Pd3Au3Ag3In4Sn2 (space group R3) | r²SCAN (remark: doubtful: the cell and its end members may not have kept one structure) | mixing enthalpy with respect to P3m1 PdAuAgSn2 and P3m1 PdAuAgIn2: -19.03 meV/atom
Pd3Au3Ag3In5Sn (space group No. 146) | r²SCAN (remark: doubtful: the cell and its end members may not have kept one structure) | mixing enthalpy with respect to P3m1 PdAuAgSn2 and P3m1 PdAuAgIn2: -9.846 meV/atom